Simulation summary

formula & space group & system & method & remark & surface energy [J m⁻²] \\
\hline
NbTiSi4 & C2/m, #12 & (001) facet, thickness t = 14.3 Å & PBEsol & - & 1.74 \\
V2Se3 & Cm, #8 & (010) facet, thickness t = 10.3 Å & r2SCAN & doubtful: the reference from which the result counts may be unsound & -0.35 \\
GaAlBAs3 & Imm2 & (100) surface, 9.4 Å film & vdW-DF3-opt2 & doubtful: it includes the strain energy of another functional's geometry & 0.83 \\
AlSnS2 & R-3m & (11-20) surface, 6.9 Å film & MACE-MPA-0 (machine-learned potential) & - & 0.28 \\
ZnPd2LaMg & I-4m2, #119 & (100) facet, thickness t = 6.0 Å & PBEsol & - & 1.19 \\
AuZrGe2 & P4/nmm, #129 & (100) facet, thickness t = 13.6 Å & PBEsol & - & 1.51 \\
Rh2Mo & Pnma, #62 & (001) facet, thickness t = 8.2 Å & r2SCAN & - & 2.96 \\
Co2La2Mg & C2/m, #12 & (010) facet, thickness t = 11.4 Å & HSE06 & doubtful: it includes the strain energy of another functional's geometry & 0.87 \\
Sc3FeC4 & Immm & (010) surface, 8.6 Å film & PET-OMat-S (machine-learned potential) & - & 2.09 \\
MnCoS3 & P21/m, #11 & (010) facet, thickness t = 9.8 Å & MACE-MPA-0 (machine-learned potential) & - & 0.54 \\
Al2CuAg2 & R-3m, #166 & (10-11) facet, thickness t = 4.9 Å & LDA & doubtful: it includes the strain energy of another functional's geometry & 1.38 \\
SnGaIr2Ba & P4/nmm, #129 & (100) facet, thickness t = 4.4 Å & MACE-MPA-0 (machine-learned potential) & - & 0.73 \\
Pb3Mg2S3Se2 & R3m, #160 & (11-20) facet, thickness t = 4.0 Å & HISS+SOC & doubtful: it includes the strain energy of another functional's geometry & 0.15 \\
HgCd4Te5 & Cm, #8 & (010) facet, thickness t = 6.9 Å & HSE06 & - & 0.23 \\
InHg2AgS4 & Cm, #8 & (010) facet, thickness t = 4.1 Å & PBEsol & - & 0.24 \\
PdRh2Ru & R-3m, #166 & (11-20) facet, thickness t = 5.4 Å & PET-OMat-S (machine-learned potential) & - & 2.29 \\
NaLiBe2P2 & P-3m1 & (11-20) surface, 3.6 Å film & MS1 & - & 0.70 \\
BiCa2S & R-3m, #166 & (11-20) facet, thickness t = 8.0 Å & r2SCAN & - & 0.72 \\
GaZnAg3Mg & P21/m, #11 & (100) facet, thickness t = 7.4 Å & r²SCAN+SOC & doubtful: it includes the strain energy of another functional's geometry & 0.96 \\
GaMnMoC & P-3m1, #164 & (11-20) facet, thickness t = 5.9 Å & r2SCAN & - & 2.13 \\
Sc2Au4ZnGa & R-3m & (11-20) surface, 9.2 Å film & HSE06 & doubtful: it includes the strain energy of another functional's geometry & 1.05 \\
Ga3RhCa3Ge2 & P-62m, #189 & (10-10) facet, thickness t = 17.8 Å & optB88-vdW & doubtful: it includes the strain energy of another functional's geometry & 1.05 \\
ZnCu3 & P63/mmc, #194 & (10-10) facet, thickness t = 8.8 Å & BEEF-vdW & doubtful: it includes the strain energy of another functional's geometry & 1.13 \\
NiRh & I41/amd, #141 & (100) facet, thickness t = 9.0 Å & PBEsol & - & 2.77 \\